| Crystal | Case | Functional | Remark | Result |
|---|---|---|---|---|
| amorphous indium gallium oxide with an atomic In:Ga ratio of 1:2 | O atom (bonded to 2 In and 2 Ga; 2.64 Å from the defect) at an O vacancy holding one H (charge +1; as H on metal; the missing O was bonded to 3 Ga; nearest metals Ga at 1.9 Å, Ga at 2.3 Å, Ga at 2.7 Å, Ga at 2.9 Å and Ga at 2.9 Å) | LAK on r²SCAN geometries | such values missed their lab check; a learned potential made the glass | quadrupole coupling C_Q of ¹⁷O -1.42 MHz |
| amorphous gallium zinc oxide with an atomic Ga:Zn ratio of 2:1 | O atom (bonded to 3 Ga; 3.95 Å from the defect) at an O vacancy holding two H (charge +2; as one H on metal and a hydroxyl; the missing O was bonded to 2 Ga and 1 Zn; nearest metals Zn at 1.7 Å, Ga at 1.8 Å, Ga at 3.1 Å, Ga at 3.3 Å and Ga at 3.3 Å) | DFT (r2SCAN) | such values missed their lab check; a learned potential made the glass; includes a lasting rearrangement of the glass | quadrupole coupling C_Q of ¹⁷O 5.26 MHz; field-gradient asymmetry η 0.44 |
| amorphous In-Ga oxide (In:Ga = 2:1) | O atom (bonded to 4 In; 2.97 Å from the defect) at an O vacancy (charge 0; the missing O was bonded to 4 In; nearest metals In at 1.8 Å, In at 2.1 Å, In at 2.3 Å, In at 2.7 Å and Ga at 3.7 Å) | HSE06 on r²SCAN geometries | such values missed their lab check; a learned potential made the glass | quadrupole coupling C_Q of ¹⁷O -3.92 MHz |
| amorphous In-Ga oxide (In:Ga = 1:1) | O atom (bonded to 1 In and 2 Ga; 2.60 Å from the defect) at an O vacancy (charge 0; the missing O was bonded to 3 In and 1 Ga; nearest metals Ga at 1.6 Å, In at 2.1 Å, In at 2.6 Å, In at 2.6 Å and Ga at 3.6 Å) | LAK on r²SCAN geometries | such values missed their lab check; a learned potential made the glass; the sign means little, as η is near 1 | quadrupole coupling C_Q of ¹⁷O 3.13 MHz |